DFT results

Crystal; System; Theory; Remark; E_sol (α-Al2O3 and m-HfO2 references) [eV per Al]; Unsigned change in vacuum-level step relative to the undoped film [eV]
isolated slab with 6 metal-atom layers built from bulk P21/c HfO2 in the (001) orientation; 2×1 cell, bare, doped with 2 Al for Hf and 1 O vacancy per 53 Å² cell, dopants in the middle layers; PBEsol on r2SCAN+rVV10 geometries; not checked against measurements; 1.303; 0.20